We ran r2SCAN on monoclinic InZnTlI2Br4 (C2, monoclinic) (remark: without LO-TO splitting) and found that its highest Γ-point phonon frequency is 177 cm⁻¹.
When trigonal ZnCd3Se4 (P3m1, trigonal) is calculated with r2SCAN (remark: without LO-TO splitting), the highest Γ-point phonon frequency is 221 cm⁻¹.
When In3BP3Sb (Amm2) is calculated with HSE06 (remark: without LO-TO splitting), the highest Γ-point phonon frequency is 600 cm⁻¹.
When tetragonal Hg2NiCo (P4/mmm, tetragonal) is calculated with r2SCAN (remark: not the ground state; without LO-TO splitting), the highest Γ-point phonon frequency is 178 cm⁻¹.
When orthorhombic CdK2Te2 (Ibam, orthorhombic) is calculated with PBEsol (remark: without LO-TO splitting), the highest Γ-point phonon frequency is 160 cm⁻¹.
We ran PBEsol on WMoRhCu (Pmmm) (on the lattice of WMoRhPt) (remark: without LO-TO splitting) and found that its highest Γ-point phonon frequency is 206 cm⁻¹.
When tetragonal Zn2TaSb (I-4m2, tetragonal) is calculated with PBEsol (remark: without LO-TO splitting), the highest Γ-point phonon frequency is 196 cm⁻¹.
When BaAgSi6 (P4/mmm) is calculated with PET-OMat-S (machine-learned potential) (remark: without LO-TO splitting), the highest Γ-point phonon frequency is 393 cm⁻¹.
We ran PET-MAD-S 1.6 (machine-learned potential) on tetragonal AuPt2Hf (I4/mmm, tetragonal) (remark: without LO-TO splitting) and found that its highest Γ-point phonon frequency is 144 cm⁻¹.
We ran PBEsol on Sr2CuN2 (I4/mmm) (remark: without LO-TO splitting) and found that its highest Γ-point phonon frequency is 668 cm⁻¹.
We ran LDA on cubic CdNa2F6 (Fm-3m, cubic) (remark: without LO-TO splitting) and found that its highest Γ-point phonon frequency is 524 cm⁻¹.
When MoPt2-type Ni2V ((001) plane strained biaxially by -1.6%) is calculated with r2SCAN (remark: without LO-TO splitting), the highest Γ-point phonon frequency is 294 cm⁻¹.